First-principles data

Formula & Space group & System & Functional & Remark & Result & observed \\
\hline
CaGa$_{2}$P$_{2}$ (calcium gallium phosphide) & P6$_{3}$/mmc & - & r2SCAN+rVV10 & - & volume 20.7 Å^3/atom & - \\
beta-tantalum oxynitride & P2$_{1}$/c & - & r2SCAN+rVV10 & - & mass per unit volume 11.02 g/cm3; energy above the convex hull of competing phases -81 meV/atom; cohesive energy E$_{c}$ 7.57 eV atom⁻¹ & - \\
Tb$_{2}$Ni$_{3}$Si$_{5}$ (terbium nickel silicide) & Ibam & - & r2SCAN & - & formation enthalpy -0.82 eV atom⁻¹ & - \\
Bi2SnO5 & Pnma & - & r2SCAN+rVV10 & - & volume 14.9 Å^3/atom & - \\
Ge1 Sc5 Se5 & C2/m & - & r2SCAN & - & B$_{0}$ 73 GPa & - \\
Bi3 Si1 Th4 & P2/c & - & r2SCAN+rVV10 & - & G 36 GPa; Young's modulus 94 GPa & - \\
Ba-Pt-Zn compound Ba$_{6}$Pt$_{2}$Zn & P$\bar{3}$1m & - & r2SCAN & - & maximum local moment m$_{max}$ 0.08 Bohr magnetons; saturation magnetic polarisation J$_{s}$ 0.00 T; spin polarization ratio at the Fermi energy (absolute value) 3 %; energy by which FM order is favored over the best competing order 8 meV per magnetic atom & - \\
Zr$_{3}$Ge$_{2}$ (zirconium germanide) & P4/mbm & - & r2SCAN & - & B$_{0}$ 131 GPa & - \\
B9 Mg1 N1 & R$\bar{3}$m & - & HSE06 & - & calculated smallest direct band-gap energy E$_{g}$,dir 2.45 eV; mass per unit volume 2.62 g/cm3; energy above the convex hull of competing phases -64 meV/atom & density 2.57 g/cm³ (trigonal, X-ray density from lattice parameters) \\
K-Mg-Bi compound KMgBi & P4/nmm & - & r2SCAN & - & formation enthalpy -0.63 eV atom⁻¹ & - \\
As3 Sb1 Si2 Zn2 & C2 & (001)-oriented surface & r2SCAN & - & specific surface energy 0.67 J/m2 & - \\
CaPb$_{3}$Se$_{4}$ (calcium lead selenide) & Cmmm & - & HSEsol & - & volume 27.8 Å^3/atom & - \\
Cu1 P1 S1 Si1 & R3m & - & HSE06+D3 & - & volume 17.2 Å^3/atom & - \\
O4 Ru1 Sb1 & I4$_{1}$md & - & r2SCAN & - & net magnetic moment μ 0.00 μB/atom & - \\
S3 Sn4 Te1 & Pm & - & r2SCAN+rVV10 & - & formation enthalpy -0.43 eV atom⁻¹ & - \\
Hf-Os-Al compound Hf$_{4}$Os$_{5}$Al & P4/mmm & (110)-oriented surface & r2SCAN & - & specific surface energy 2.76 J/m2 & - \\
NaInTe$_{2}$ (sodium indium telluride) & I$\bar{4}$2d & - & r2SCAN+rVV10 & - & calculated smallest direct band-gap energy E$_{g}$,dir 1.77 eV & - \\
Ca$_{6}$HfS$_{8}$ (calcium hafnium sulfide) & Fm$\bar{3}$m & - & Boltzmann equation in r2SCAN & - & coherence fraction κ$_{C}$/(κ$_{P}$ + κ$_{C}$) at 300 K from r2SCAN BTE calculations 6.37 %; highest-to-lowest directional ratio of lattice thermal conductivity κ$_{l}$ at 300 K obtained by solving the BTE with r2SCAN force constants 1.00; κ$_{lat}$ along the lowest-conductivity axis (T = 300 K, BTE, r²SCAN) 5.46 W/m·K; mean relative phonon linewidth at 300 K (BTE, r2SCAN) 0.96 %; direction-averaged lattice contribution to the thermal conductivity at 300 K from Boltzmann transport theory at the r2SCAN level 5.46 W/m·K; r2SCAN orientationally averaged lattice thermal conductivity κ$_{lat}$ for 20 nm grains at 300 K 2.43 W/m·K & - \\
Mg$_{2}$MnTiO$_{5}$ (magnesium manganese titanium oxide) & Ima2 & - & r2SCAN+U & - & formation enthalpy -2.82 eV atom⁻¹ & - \\
YInO3 & P63cm & - & the Bethe-Salpeter equation for an X-ray absorption spectrum (on r2SCAN's bands) & at one of O's 4 sites & BSE absorption cross-section at the first O K-edge peak 0.68 Mb & - \\
Mo$_{3}$Os$_{2}$C (molybdenum osmium carbide) & P4$_{1}$32 & (100)-oriented surface & r2SCAN & - & specific surface energy 2.88 J/m2 & - \\
Ni-Al compound NiAl$_{2}$ & I4/mmm & - & r2SCAN & - & B$_{0}$ 124 GPa & - \\
M'-type yttrium tantalate & - & - & HSE06 & - & phonon thermal conductivity in the direction of highest conductivity at 300 K from HSE06 Boltzmann transport calculations 7.03 W/m·K & - \\
AuTh$_{4}$Se$_{3}$ (gold thorium selenide) & I4/mmm & - & r2SCAN+rVV10 & without scattering by electrons; metallic, and in good metals electrons carry most of the heat; the lattice part leaves out scattering by electrons, so may be too high & lattice thermal conductivity along the a axis at 300 K from the Boltzmann transport equation with r2SCAN 28.95 W/m·K; lattice thermal conductivity along the b axis at 300 K (BTE, r2SCAN) 28.95 W/m·K; c-axis κ$_{lat}$ at 300 K from first-principles Boltzmann transport (r²SCAN) 20.35 W/m·K; average lattice thermal conductivity κ$_{L}$ at 300 K without isotope scattering (Boltzmann transport equation, r2SCAN) 26.26 W/m·K; lattice contribution to the thermal conductivity at 300 K, maximized over direction (Boltzmann equation, r2SCAN functional) 28.95 W/m·K & - \\
Ca-Cu-Zn compound Ca$_{3}$Cu$_{4}$Zn$_{4}$ & Immm & spin-orbit: if heavy & r2SCAN & - & ω$_{log}$ (r2SCAN, with any SOC correction) 10.5 meV; electron–phonon coupling constant times mean square phonon energy 69.2 meV² & - \\
Sb8 Te9 & R$\bar{3}$m & - & HSE06+D3 & - & mass per unit volume 6.87 g/cm3; energy above the convex hull of competing phases 2 meV/atom & - \\
Ca$_{2}$PdH$_{4}$ (calcium palladium hydride) & Pnma & - & HSEsol & - & calculated smallest direct band-gap energy E$_{g}$,dir 2.61 eV; calculated E$_{g}$ (with SOC) 2.43 eV; mass per unit volume 3.76 g/cm3; energy above the convex hull of competing phases 2 meV/atom & - \\
F2 O1 Te1 & P2$_{1}$ & - & perturbation theory for the dielectric response (r2SCAN) & - & high-frequency relative permittivity used in polaron modelling 3.24 & - \\
CaTm$_{2}$O$_{4}$ (calcium thulium oxide) & Pnma & - & HSE06 & - & formation enthalpy -3.52 eV atom⁻¹ & - \\
La$_{3}$Mg$_{4}$Si$_{4}$ (lanthanum magnesium silicide) & Immm & (107)-oriented surface & r2SCAN & - & specific surface energy 0.91 J/m2 & - \\
Heusler MgNi$_{2}$Sn & - & - & r2SCAN, from the Fermi surface & - & average Drude plasma frequency 6.54 eV & - \\
Ca2 Ga1 Ge1 N1 & P2$_{1}$/m & - & r2SCAN+rVV10 & - & G 44 GPa; Young's modulus 108 GPa & - \\